{"formula": "parallel bilayer of CdI2-type CaCl2 in AbC CaB stacking", "case": "stacking written from the bottom layer up, anion sites capitalized", "xc": "r²SCAN+rVV10", "remark": "not checked against measurements", "interlayer sliding energy measured from the AbC AbC registry [meV per unit cell]": 57.36, "vdW gap d_vdW (atomic plane to atomic plane) [Å]": 3.712}